Simulation summary

r2SCAN gives Lu<sub>2</sub>SeF<sub>4</sub> (P4/mbm) a D<sub>calc</sub> of 6.82 g/cm³, an energy relative to the most stable decomposition products of 44 meV per atom and a crystal binding energy relative to isolated atoms of 5.90 eV/atom.